Calculated properties

At the SG4 level, HfPd₅Zn intermetallic [No. 123] (with the lattice vectors of NbPd₅Zn) shows a mean density of states in a window of roughly ±0.2 eV centred on E_F of 0.553 states/eV per atom.

According to HSE06, 4H-Ag (+2% (0001) biaxial strain, out-of-plane dimension fixed) has a mean density of states in a window of roughly ±0.2 eV centred on E_F of 0.247 states/eV per atom, an average electron speed at the Fermi level of 14.72 10⁵ m/s and an avg. in-plane stress (+ = tension) of 3.729 GPa.

At the SCAN level, Cr₃Al intermetallic [No. 223] (with the lattice vectors of Cr₃Si) shows a mean density of states in a window of roughly ±0.2 eV centred on E_F of 0.648 states/eV per atom and a largest single-site spin moment (m_max) of 0.000 μB.

According to PBEsol, InGa3PSb3 [Amm2] has a mean density of states in a window of roughly ±0.2 eV centred on E_F of 0.096 states/eV per atom, a modulus of rigidity (Hill average) of 26.29 GPa, a Young's modulus E in the Hill approximation of 67.52 GPa, a Poisson's ratio (Voigt–Reuss–Hill average) of 0.284, an empirical Vickers hardness estimate of 3.970 GPa and a longitudinal sound velocity v_l (polycrystalline) of 4.028 km s⁻¹.

At the LDA level, MgFeNi₂C (magnesium iron nickel carbide) [No. 123] (-0.5% uniaxial deformation along [100]) shows a mean density of states in a window of roughly ±0.2 eV centred on E_F of 0.620 states/eV per atom and a largest single-site spin moment (m_max) of 0.000 μB.

At the HISS level, quaternary Heusler MnCoNiSn [No. 216] (+1% (001) biaxial strain) shows a mean density of states in a window of roughly ±0.2 eV centred on E_F of 0.174 states/eV per atom, a DOS spin polarization near E_F of 31.97 %, a largest single-site spin moment (m_max) of 4.272 μB, an E(ε) − E(0) of 1.467 meV/atom and an avg. in-plane stress (+ = tension) of 1.651 GPa.

According to LDA, AuInSn intermetallic [No. 216] has a mean density of states in a window of roughly ±0.2 eV centred on E_F of 0.332 states/eV per atom and an average electron speed at the Fermi level of 10.84 10⁵ m/s.

According to r²SCAN+SOC, CoPdCu2N [P4/mmm] (-3% biaxial strain in the (001) plane) (remark: doubtful) has a mean density of states in a window of roughly ±0.2 eV centred on E_F of 0.677 states/eV per atom.